crystal	symmetry	case	method	remark	result
clean (2 × 1) Si(001) surface	-	gain peak (mostly the Si-H stretch of SiH bonded to three Si) in the infrared difference spectrum (after less before, reacting groups only, field normal to the surface, 20 cm-1 line width) of the step SnH4(g) → SnH3* + H* (at the two atoms of one dimer (bare Si and bare Si)), 2.4 nm² cell	r²SCAN+rVV10	not checked against measurements; the product may have lower forms	infrared intensity gained (per cell, as that of one line of the same height) 10 km/mol
theta-Al2O3	#12	H-Mg pair (H_i–Mg_Al), charge +1, spin 1/2, on the Al site with 6 O at a mean 1.93 Å, about C1 symmetry, nucleus: Al with 4 O at 1.73 to 1.83 Å, 1.83 Å from the atom with the most spin	PBEsol on HSE06 geometries	HSE06, which gave the structure, may spread the hole too far	quadrupole coupling eQVzz/h of ²⁷Al 7.83 MHz; net spin on the atom (in its Voronoi cell) -0.002 electrons
Ta2C	#164	V_C–B complex, B next to 6 Ta	r2SCAN	-	vibrational energy ħω of B in the fixed host (lowest of three modes) 84 meV; vibrational energy ħω of B in the fixed host (middle of three modes) 90 meV; vibrational energy ħω of B in the fixed host (highest of three modes) 90 meV
Ta4N5	#87	solute Ru atoms, rich limits set by the pure elements or spontaneous vacancies, ignoring other compounds	RPBE on r²SCAN geometries	not checked against measurements; this route is in doubt	equilibrium activation energy of diffusion as an interstitial, from its most stable site (Ta-rich) 5.50 eV; equilibrium activation energy of diffusion as an interstitial, from its most stable site (N-rich) 5.42 eV
aqueous-phase hydrolysis of the Mo-O linkage by water in the MoO2(OH)-OMoO2OH cluster representing MoO3	-	no further explicit waters, etchant at 1 mol/L, hydrolysis	ωB97M-V/SMD//B3LYP-D4	this method missed its lab check; the change with temperature is unreliable; the metal has fewer neighbors than in many solids, so may react far more easily than its film; the metal may hold too few waters; ωB97M-V's barriers on metals are below measured ones; forms with a further bridge, which can be much lower, were left out	Gibbs energy barrier at 80 °C (largest rise from the reactants or any minimum reached first) 38.0 kJ/mol; log10 of the Eyring rate per bond in s⁻¹ (80 °C, in pure water) 7.2; Gibbs energy barrier at 160 °C (largest rise from the reactants or any minimum reached first) 46.0 kJ/mol; log10 of the Eyring rate per bond in s⁻¹ (160 °C, in pure water) 7.4
elementary step Al(Me-amd)(CH3)2* → Al(CH3)2* + Me-amd* on the Al/Ru-terminated RuAl (110) facet	-	Me-amd: N,N'-dimethylacetamidinate	optB88-vdW//rev-vdW-DF2	the same calculation in rev-vdW-DF2 missed its lab check; further bonds break past the saddle	activation barrier from the adsorbed reactant 0.13 eV; energy of the transition state relative to the gas-phase reactant -1.92 eV
β-Si3N4(0001) with F and NH coverages of 6.0 and 6.0 nm⁻²	-	etch step (*N)2SiF2 + H2O(g) → (*N)SiF2(OH) + *NH (H2O breaking the Si-N back bond; once the site has reacted with 1 HF; the site also has a dative bond to *NH2), 1.50 nm² cell	rev-vdW-DF2//r²SCAN+rVV10	not checked against measurements	adsorption energy before reaction (negative if bound) -0.37 eV
luzonite Ga3AlAs4	P-43m	Ru on Ga's site, an ordered alloy	DD-RSH-CAM	-	distance from the Ru atom to its nearest neighbour, As (charge -2) 2.44 Å; displacement of the Ru atom from the lattice site (charge -2) 0.00 Å